DFT results

When the (130) surface plane of AsOZr3 (#63) is calculated with r2SCAN, the surface energy is 1.2 J/m².
We ran r2SCAN on the (112) surface of Pd8AgAu2 (C2/m) and found that its surface energy is 1.4 J/m².
When the (211) surface plane of pyrochlore Ce2Nd2O7 is calculated with r2SCAN (remark: may be polar), the surface energy is 1.1 J/m².
We ran r²SCAN+rVV10 on the (101) surface plane of D022 niobium trialuminide (#139) and found that its surface energy is 2.3 J/m².
We ran r2SCAN on the (110) surface plane of half-Heusler BiMgNi (#216) (no spin) and found that its surface energy is 0.9 J/m².
When the (111) surface plane of Cu2In2S5Zn (#20) is calculated with r²SCAN+rVV10 (remark: may be polar), the surface energy is 0.7 J/m².
When the (30-1) surface plane of As3PSn2Zn2 (#5) is calculated with r²SCAN+rVV10, the surface energy is 0.9 J/m².
When the (012) surface plane of NbPRh (#62) is calculated with r2SCAN, the surface energy is 2.0 J/m².
When the (10-2) surface plane of La17O36Sc6Y (#1) is calculated with r2SCAN, the surface energy is 1.1 J/m².
When the (110) surface plane of Ni15O32PdSi8 (#12) is calculated with r²SCAN+U (remark: may be polar), the surface energy is 1.8 J/m².
We ran r2SCAN on the (100) surface of HfTa2B4 (Immm) and found that its surface energy is 3.5 J/m².
We ran r2SCAN on the (112) surface plane of Au5Nd2Zn5 (#47) and found that its surface energy is 1.2 J/m².
We ran r2SCAN on the (001) surface plane of CuGa2Te4 (#121) and found that its surface energy is 0.2 J/m².
When the (11-22) surface plane of germanium ditelluride (#164) is calculated with r²SCAN+rVV10 (remark: perhaps lowered by a distortion), the surface energy is 0.3 J/m².
We ran r²SCAN+rVV10 on the (021) surface of Sb3Te (Cmcm) and found that its surface energy is 0.3 J/m².
When the (210) surface plane of Cl4MnTl2 (#139) is calculated with r²SCAN+rVV10, the surface energy is 0.3 J/m².
When the (310) surface of TaBe12 (I4/mmm) is calculated with r2SCAN, the surface energy is 2.6 J/m².
We ran r²SCAN+rVV10 on the (141) surface plane of InRb3Sb2 (#72) and found that its surface energy is 0.3 J/m².
We ran r²SCAN+rVV10 on the (201) surface of AgCdInS3 (C2221) and found that its surface energy is 0.6 J/m².
We ran r2SCAN on the (100) surface of Ta2NiGe (P21/m) (no spin) and found that its surface energy is 2.2 J/m².
We ran r²SCAN+D4 on the (-112) surface plane of ordered GeSe0.875S0.125 (#2) and found that its surface energy is 0.3 J/m².
When the (101) surface plane of CuNiO4Pd (#74) is calculated with r2SCAN, the surface energy is 1.2 J/m².
We ran r2SCAN on the (211) surface plane of Mo24ScW7 (#225) and found that its surface energy is 3.2 J/m².
When the (001) surface of Rb2Pb2Te3 (Pnma) is calculated with r²SCAN+rVV10, the surface energy is 0.3 J/m².